HfSSe, freestanding sheet by GGA-PBE (remark: doubtful) -> electron affinity χ 4.92 eV
Sn<sub>4</sub>S<sub>5</sub>Se<sub>3</sub> (Pm), freestanding sheet, 2 layers by LAK (remark: doubtful) -> electron affinity χ 4.98 eV
half-Heusler TiPtGe(110) (F-43m), 10.6 Å film by PBE+rVV10L -> electron affinity χ 4.33 eV
NaAuO<sub>2</sub>(100) (C2/m), 11.9 Å film by PBE+D4 -> electron affinity χ 4.70 eV
rutile SnO<sub>2</sub>(001) (P4<sub>2</sub>/mnm), 6.4 Å film by DFT-LDA -> electron affinity χ 6.38 eV [expt.: SnO2 (rutile, P42/mnm): electron affinity = 4.5 eV (approximate, from conduction band minimum versus vacuum)]
polar orthorhombic ZrO<sub>2</sub>(100), 5.3 Å film by HSE06@PBE -> electron affinity χ 2.89 eV [expt.: ZrO2 (phase not stated): electron affinity = 2.5 eV]
CsVBr<sub>3</sub>(11-20) (P6<sub>3</sub>/mmc), 14.9 Å film by GGA-PBE (remark: not the ground state) -> electron affinity χ 2.86 eV
rock-salt ZnO (Fm-3m), (001) surface, 12.8 Å film by PBEsol+D3(BJ) -> electron affinity χ 3.76 eV [expt.: ZnO (P63mc): electron affinity = 4.2 eV (approximate)]
Cd2SnO4 (Pbam), (010) surface, 5.0 Å film by HSE06@PBE -> electron affinity χ 4.66 eV
LaScAl2O6 (Imm2), (100) surface, 5.3 Å film by GGA-PBEsol (remark: doubtful: the cells may differ in a second way, such as a distortion that only some of them made, so their differences needn't come from the stated change) -> electron affinity χ 1.84 eV
InGaAlP3 (P3m1), (11-20) surface, 7.9 Å film by PBE+D3(BJ) -> electron affinity χ 4.12 eV
InGaSe<sub>2</sub> (P-3m1), freestanding sheet, 2 layers by HSE06@PBE (remark: doubtful) -> electron affinity χ 4.43 eV
Pb<sub>6</sub>SeTe<sub>5</sub>(10-10) (P-3m1), 3.9 Å film by HSE06@PBE -> electron affinity χ 3.88 eV
W<sub>2</sub>MoS<sub>6</sub> (Cm), freestanding sheet, 2 layers by PBE+D3(BJ) (remark: doubtful) -> electron affinity χ 3.98 eV
GeSb<sub>2</sub>SeTe<sub>3</sub> (R3m), freestanding sheet, 1 layer by DFT-LDA (remark: doubtful) -> electron affinity χ 3.75 eV
In<sub>2</sub>AlAs<sub>3</sub>(010) (Imm2), 18.9 Å film by HSE06@PBE -> electron affinity χ 3.88 eV
Cd<sub>3</sub>S<sub>2</sub>Se(11-20) (P3m1), 4.3 Å film by GGA-PBE -> electron affinity χ 3.90 eV
TiSnO<sub>4</sub>(100) (I-4m2), 3.8 Å film by GGA-PBE -> electron affinity χ 4.93 eV
Hg<sub>2</sub>ZnTe<sub>3</sub>, (010)-cut slab, about 13 Å thick ({110} on the underlying cubic axes), with S for the outermost Te by GGA-PBEsol -> electron affinity χ 4.78 eV
As2Se3 (C2/m), sheet, 3 layers by SCAN -> electron affinity χ 4.51 eV
InGaPSb (R3m), (11-20) surface, 8.6 Å film by DFT-LDA -> electron affinity χ 4.07 eV
CsCuO(100) (Cmcm), 8.9 Å film by GGA-PBEsol -> electron affinity χ 1.66 eV
diamond cubic Si(001) (Fd-3m), 16.3 Å film, hydrogen-capped by GGA-PBE -> electron affinity χ 3.96 eV
WSSe (R3m), freestanding sheet, 3 layers by HSE06@PBE (remark: doubtful) -> electron affinity χ 4.82 eV